Computed values

optB88-vdW//rev-vdW-DF2 run on MoOCl4(ads) on Mo(321) (remark: the same calculation in rev-vdW-DF2 missed its lab check on binding energies) finished: harmonic ΔG_ads at 200 °C, 10 Pa = -5.40 eV, harmonic ΔG_ads at 300 °C, 10 Pa = -5.13 eV, harmonic ΔG_ads at 400 °C, 10 Pa = -4.85 eV